According to PBE+U, FeK<sub>4</sub>O<sub>3</sub> [C2/m, #12] has a calculated gap between filled and empty bands at the mesh's k-points, which can be wider than the band gap (0 if under 0.1 eV) of 0.97 eV.

According to PBE+U, Fe<sub>8</sub>Zn<sub>3</sub>MgO<sub>16</sub> [P-4m2, #115] has a calculated gap between filled and empty bands at the mesh's k-points, which can be wider than the band gap (0 if under 0.1 eV) of 2.18 eV.

At the r2SCAN level, FeInMnO<sub>4</sub> [Imma, #74] shows a calculated gap between filled and empty bands at the mesh's k-points, which can be wider than the band gap (0 if under 0.1 eV) of 0.94 eV.

At the r2SCAN level, Ni<sub>2</sub>CrBiO<sub>6</sub> [Ama2, #40] shows a calculated gap between filled and empty bands at the mesh's k-points, which can be wider than the band gap (0 if under 0.1 eV) of 0.21 eV.

At the PBE+U level, RbTlNiO2 [Cccm] shows a calculated gap between filled and empty bands at the mesh's k-points, which can be wider than the band gap (0 if under 0.1 eV) of 0.00 eV.

According to r2SCAN, VAuF<sub>6</sub> [P4<sub>2</sub>/mcm, #132] has a calculated gap between filled and empty bands at the mesh's k-points, which can be wider than the band gap (0 if under 0.1 eV) of 0.96 eV.

According to PBE+U, Co<sub>17</sub>NdEu [R3m, #160] (remark: 4f levels left out) has a calculated gap between filled and empty bands at the mesh's k-points, which can be wider than the band gap (0 if under 0.1 eV) of 0.00 eV.

At the PBE+U level, V<sub>2</sub>K<sub>2</sub>O<sub>5</sub>F<sub>2</sub> [C2/c, #15] shows a calculated gap between filled and empty bands at the mesh's k-points, which can be wider than the band gap (0 if under 0.1 eV) of 3.13 eV.

At the r2SCAN level, Mn<sub>2</sub>Y<sub>3</sub>Sb<sub>3</sub>O<sub>14</sub> [R-3m, #166] shows a calculated gap between filled and empty bands at the mesh's k-points, which can be wider than the band gap (0 if under 0.1 eV) of 0.77 eV.

At the PBE+U level, NiMn<sub>2</sub>Cs<sub>3</sub>O<sub>6</sub> [P1, #1] shows a calculated gap between filled and empty bands at the mesh's k-points, which can be wider than the band gap (0 if under 0.1 eV) of 1.12 eV.

At the PBE level, Ga<sub>4</sub>Zn<sub>3</sub>Co<sub>7</sub> [R3, #146] shows a calculated gap between filled and empty bands at the mesh's k-points, which can be wider than the band gap (0 if under 0.1 eV) of 0.00 eV.

At the PBE+U level, VCa<sub>8</sub>Ge<sub>2</sub>O<sub>14</sub> [C2, #5] shows a calculated gap between filled and empty bands at the mesh's k-points, which can be wider than the band gap (0 if under 0.1 eV) of 1.83 eV.

According to r2SCAN, VCdLi<sub>2</sub>F<sub>7</sub> [Imma, #74] has a calculated gap between filled and empty bands at the mesh's k-points, which can be wider than the band gap (0 if under 0.1 eV) of 0.89 eV.

At the PBE level, Lu12Cr2Sn3 [I4/mmm] shows a calculated gap between filled and empty bands at the mesh's k-points, which can be wider than the band gap (0 if under 0.1 eV) of 0.00 eV.

At the r2SCAN level, Fe6SiO8 [P63mc] shows a calculated gap between filled and empty bands at the mesh's k-points, which can be wider than the band gap (0 if under 0.1 eV) of 0.00 eV.

At the r2SCAN level, rhombohedral FeLaO<sub>3</sub> [R-3c, #167] shows a calculated gap between filled and empty bands at the mesh's k-points, which can be wider than the band gap (0 if under 0.1 eV) of 1.85 eV.